Computed values

* Si3Ge in the P-4m2 structure with 6.25% substitution of Ge by V (7.5×10²⁰ cm⁻³), ordered alloy, periodic array of neutral dopants, at the undoped r2SCAN lattice, no spin-orbit coupling: LAK on r²SCAN geometries (remark: not checked against measurements) band centre of the minority-spin V d states in the conduction band above the VBM 1.66 eV, lowest energy of the minority-spin V d-like level lying in the conduction band, measured from the valence-band maximum 0.86 eV, highest energy of the minority-spin V d-like states in the conduction band above the top of the valence band 2.73 eV, occupancy of the minority-spin V d level in the conduction band 0.0 %, localisation on V of the minority-spin V d level resonant in the conduction band 53 %